Compound & Symmetry & System & Theory & Result \\
\hline
MgCd2S3 & I-4m2 & +1.5% uniaxial strain along [001] & r2SCAN meta-GGA & lowest optical phonon at the zone centre (negative if imaginary) 51.65 cm⁻¹; mean lattice thermal conductivity at 300 K 9.937 W/(m K); lattice thermal conductivity across the c axis at 300 K 10.88 W/(m K); mean lattice thermal conductivity at 300 K with a single isotope of each element 10.24 W/(m K) \\
Cs2LiBiCl6 & #225 & - & r2SCAN+SOC & volume 29.9 Å³/atom \\